DFT results

BaAuIn3 (space group I4mm) was studied in r²SCAN, where its density of states within about 0.2 eV of the Fermi energy equals 0.377 states/eV per atom, its Drude plasma energy ħω_p averaged over directions equals 5.229 eV, its free-carrier plasma energy in the ab plane equals 5.513 eV, its ħω_p,c equals 4.610 eV, its ρ × λ (directional average) equals 15.98 10⁻¹⁶ Ω m² and its basal-plane ρλ equals 14.06 10⁻¹⁶ Ω m².
the tungsten niobium silicide W2NbSi6 (space group Fmmm) was studied in optB88-vdW, where its density of states within about 0.2 eV of the Fermi energy equals 0.277 states/eV per atom.
Within r²SCAN, In3GaNAs3 (space group R3m) is found to have a density of states within about 0.2 eV of the Fermi energy of 0.110 states/eV per atom.
Within PBEsol+SOC, MnNi5 (space group Cmmm) (+3.38% shear strain between [100] and [010]) is found to have a density of states within about 0.2 eV of the Fermi energy of 1.185 states/eV per atom, a highest spin moment of any atom of 3.187 Bohr magnetons and a maximum magnitude of the site-projected orbital moment of 0.038 Bohr magnetons.
Within r2SCAN+SOC, intermetallic HfZrGa (space group P4/nmm) is found to have a density of states within about 0.2 eV of the Fermi energy of 0.860 states/eV per atom.
Within HSE, β1-Cu3Al (ε_biax = +2% in the (111) plane, all other strains zero) is found to have a density of states within about 0.2 eV of the Fermi energy of 0.225 states/eV per atom, a mean magnitude of the group velocity on the Fermi surface of 14.27 10⁵ m/s, a strain energy of 8.496 meV/atom and an average in-plane stress (σ_xx + σ_yy)/2 (tensile > 0) of 5.440 GPa.
Within vdW-DF-cx, Pt3SiGe4 (space group R3m) is found to have a density of states within about 0.2 eV of the Fermi energy of 0.397 states/eV per atom.
Within mBEEF, intermetallic Au6MgAl (space group Fm-3m) is found to have a density of states within about 0.2 eV of the Fermi energy of 0.285 states/eV per atom.
Within SOGGA, intermetallic ZrMoRu (space group I4mm) is found to have a density of states within about 0.2 eV of the Fermi energy of 0.954 states/eV per atom and a mean magnitude of the group velocity on the Fermi surface of 3.441 10⁵ m/s.
Within GGA-PBEsol, AgInTe2 (space group R3m) is found to have a density of states within about 0.2 eV of the Fermi energy of 0.183 states/eV per atom, a mean magnitude of the group velocity on the Fermi surface of 3.592 10⁵ m/s, a Voigt–Reuss–Hill shear modulus of 10.58 GPa, a modulus of elasticity (Hill average) of 29.32 GPa, a single-crystal elastic constant C11 of 62.44 GPa and a single-crystal elastic constant C12 of 43.37 GPa.
Within r²SCAN, RaAu2Br6 (space group Immm) (on the lattice of RaAu2Cl6) is found to have a density of states within about 0.2 eV of the Fermi energy of 0.124 states/eV per atom.
the niobium vanadium nitride NbVN2 (space group P3m1) was studied in rVV10, where its density of states within about 0.2 eV of the Fermi energy equals 0.574 states/eV per atom and its mean magnitude of the group velocity on the Fermi surface equals 2.557 10⁵ m/s.